Crystal & Symmetry & System & Method & Remark & Result \\
\hline
Ge6SSe3Te2 & P3m1 & - & HSE06 & doubtful: the result may have an error that comes from the set-up or the analysis & maximum distance from Ge to its first-shell neighbors 3.128 angstrom \\
orthorhombic SnGe$_{2}$SiO$_{8}$ & #65 & - & r2SCAN & - & maximum distance from Ge to its first-shell neighbors 1.910 angstrom \\
Mg2Ge & Pnma & -1.6% biaxial strain in the (001) plane & r2SCAN & - & maximum distance from Ge to its first-shell neighbors 3.059 angstrom; (001) out-of-plane strain 0.691 % \\
monoclinic Ti$_{4}$Si$_{3}$Ge & #10 & uniaxial strain ε = +4.5% along [100] & r2SCAN & - & maximum distance from Ge to its first-shell neighbors 3.069 angstrom; mean lateral strain ε$_{lat}$ -1.047 % \\
Lu3ScGe4 & Cm & +2% biaxial strain in the (010) plane & r2SCAN & - & maximum distance from Ge to its first-shell neighbors 3.212 angstrom; (010) out-of-plane strain -1.091 % \\
orthorhombic LaPtGe$_{2}$ & #63 & - & r2SCAN & - & maximum distance from Ge to its first-shell neighbors 2.542 angstrom \\
triclinic Ge$_{6}$TeSe$_{3}$S$_{2}$ & #1 & - & PBEsol & - & maximum distance from Ge to its first-shell neighbors 3.182 angstrom \\
monoclinic GeSi$_{7}$ & #8 & (010) in-plane biaxial strain of -1.6% & r2SCAN & - & maximum distance from Ge to its first-shell neighbors 2.376 angstrom; (010) out-of-plane strain 0.808 % \\
orthorhombic GeSi$_{5}$ & #21 & (001) in-plane biaxial strain of -1.5% & HSE06 & - & maximum distance from Ge to its first-shell neighbors 2.378 angstrom; (001) out-of-plane strain 1.102 % \\
Zr2Ti4GeAs2 & Amm2 & +3% biaxial strain in the (001) plane & r2SCAN & - & maximum distance from Ge to its first-shell neighbors 3.006 angstrom; (001) out-of-plane strain -2.388 % \\
monoclinic SnGe$_{3}$O$_{8}$ & #12 & uniaxial strain ε = -2% along [100] & r2SCAN & - & maximum distance from Ge to its first-shell neighbors 1.943 angstrom; mean lateral strain ε$_{lat}$ 0.639 % \\
monoclinic SnSi$_{4}$Ge$_{4}$C & #8 & (100) in-plane biaxial strain of +0.75% & r2SCAN & - & maximum distance from Ge to its first-shell neighbors 2.632 angstrom; (100) out-of-plane strain -0.306 % \\